Computed values

crystal & system & theory & result \\
\hline
an isolated pair of neutral Zr and Pt atoms & lowest electronic state found, spin-unrestricted & scalar-relativistic r²SCAN & total spin squared ⟨S²⟩ at an interatomic distance of 0.8 Å 2.05; total spin squared ⟨S²⟩ at an interatomic distance of 0.9 Å 2.03; total spin squared ⟨S²⟩ at an interatomic distance of 1 Å 2.02; total spin squared ⟨S²⟩ at an interatomic distance of 1.1 Å 2.02; total spin squared ⟨S²⟩ at an interatomic distance of 1.2 Å 2.02; total spin squared ⟨S²⟩ at an interatomic distance of 1.3 Å 2.01 \\
isolated neutral Se–Pd atom pair & lowest electronic state found, spin-unrestricted & scalar-relativistic r²SCAN & total spin squared ⟨S²⟩ at an interatomic distance of 0.8 Å 0.00; total spin squared ⟨S²⟩ at an interatomic distance of 0.9 Å 0.00; total spin squared ⟨S²⟩ at an interatomic distance of 1 Å 2.01; total spin squared ⟨S²⟩ at an interatomic distance of 1.1 Å 2.01; total spin squared ⟨S²⟩ at an interatomic distance of 1.2 Å 2.01; total spin squared ⟨S²⟩ at an interatomic distance of 1.3 Å 2.01 \\
isolated neutral S–In atom pair & lowest electronic state found, spin-unrestricted & scalar-relativistic r²SCAN & total spin squared ⟨S²⟩ at an interatomic distance of 0.25 Å 0.75; total spin squared ⟨S²⟩ at an interatomic distance of 0.3 Å 0.75; total spin squared ⟨S²⟩ at an interatomic distance of 0.35 Å 0.75; total spin squared ⟨S²⟩ at an interatomic distance of 0.4 Å 3.76; total spin squared ⟨S²⟩ at an interatomic distance of 0.5 Å 0.76; total spin squared ⟨S²⟩ at an interatomic distance of 0.6 Å 0.75 \\
an isolated pair of neutral Ar and Os atoms & lowest electronic state found, spin-unrestricted & scalar-relativistic r²SCAN & total spin squared ⟨S²⟩ at an interatomic distance of 0.7 Å 0.00; total spin squared ⟨S²⟩ at an interatomic distance of 0.8 Å 0.00; total spin squared ⟨S²⟩ at an interatomic distance of 0.9 Å 2.01; total spin squared ⟨S²⟩ at an interatomic distance of 1 Å 2.01; total spin squared ⟨S²⟩ at an interatomic distance of 1.1 Å 2.01; total spin squared ⟨S²⟩ at an interatomic distance of 1.2 Å 2.01 \\
isolated neutral Zn–As atom pair & lowest electronic state found, spin-unrestricted & scalar-relativistic r²SCAN & total spin squared ⟨S²⟩ at an interatomic distance of 2 Å 0.76; total spin squared ⟨S²⟩ at an interatomic distance of 2.2 Å 3.76; total spin squared ⟨S²⟩ at an interatomic distance of 2.4 Å 3.76 \\
isolated neutral Al–Tc atom pair & lowest electronic state found, spin-unrestricted & scalar-relativistic r²SCAN & total spin squared ⟨S²⟩ at an interatomic distance of 1.8 Å 6.07; total spin squared ⟨S²⟩ at an interatomic distance of 2 Å 6.14; total spin squared ⟨S²⟩ at an interatomic distance of 2.2 Å 6.26 \\
an isolated pair of neutral Li and Hg atoms & lowest electronic state found, spin-unrestricted & scalar-relativistic r²SCAN & total spin squared ⟨S²⟩ at an interatomic distance of 2.6 Å 0.76 \\
isolated neutral Pd–Re atom pair & lowest electronic state found, spin-unrestricted & scalar-relativistic r²SCAN & total spin squared ⟨S²⟩ at an interatomic distance of 0.4 Å 2.10; total spin squared ⟨S²⟩ at an interatomic distance of 0.45 Å 3.76; total spin squared ⟨S²⟩ at an interatomic distance of 0.5 Å 3.76; total spin squared ⟨S²⟩ at an interatomic distance of 0.6 Å 8.75; total spin squared ⟨S²⟩ at an interatomic distance of 0.7 Å 8.75; total spin squared ⟨S²⟩ at an interatomic distance of 0.8 Å 3.88 \\
isolated neutral Si–Mo atom pair & lowest electronic state found, spin-unrestricted & scalar-relativistic r²SCAN & total spin squared ⟨S²⟩ at an interatomic distance of 0.5 Å 0.00; total spin squared ⟨S²⟩ at an interatomic distance of 0.6 Å 0.00; total spin squared ⟨S²⟩ at an interatomic distance of 0.7 Å 0.00; total spin squared ⟨S²⟩ at an interatomic distance of 0.8 Å 0.00; total spin squared ⟨S²⟩ at an interatomic distance of 0.9 Å 0.00; total spin squared ⟨S²⟩ at an interatomic distance of 1 Å 0.00 \\
isolated neutral C–Ne atom pair & lowest electronic state found, spin-unrestricted & scalar-relativistic r²SCAN & total spin squared ⟨S²⟩ at an interatomic distance of 0.3 Å 2.00; total spin squared ⟨S²⟩ at an interatomic distance of 0.35 Å 2.00; total spin squared ⟨S²⟩ at an interatomic distance of 0.4 Å 2.00; total spin squared ⟨S²⟩ at an interatomic distance of 0.45 Å 2.00; total spin squared ⟨S²⟩ at an interatomic distance of 0.5 Å 2.00; total spin squared ⟨S²⟩ at an interatomic distance of 0.6 Å 2.00 \\
isolated neutral Al–Sb atom pair & lowest electronic state found, spin-unrestricted & scalar-relativistic r²SCAN & total spin squared ⟨S²⟩ at an interatomic distance of 0.2 Å 0.00; total spin squared ⟨S²⟩ at an interatomic distance of 0.25 Å 0.00; total spin squared ⟨S²⟩ at an interatomic distance of 0.3 Å 2.01; total spin squared ⟨S²⟩ at an interatomic distance of 0.35 Å 2.01; total spin squared ⟨S²⟩ at an interatomic distance of 0.45 Å 2.01; total spin squared ⟨S²⟩ at an interatomic distance of 0.5 Å 2.01 \\
isolated neutral Fe–Cd atom pair & lowest electronic state found, spin-unrestricted & scalar-relativistic r²SCAN & total spin squared ⟨S²⟩ at an interatomic distance of 0.7 Å 0.00; total spin squared ⟨S²⟩ at an interatomic distance of 0.8 Å 0.00; total spin squared ⟨S²⟩ at an interatomic distance of 0.9 Å 0.00; total spin squared ⟨S²⟩ at an interatomic distance of 1 Å 6.01; total spin squared ⟨S²⟩ at an interatomic distance of 1.1 Å 6.01; total spin squared ⟨S²⟩ at an interatomic distance of 1.2 Å 6.01 \\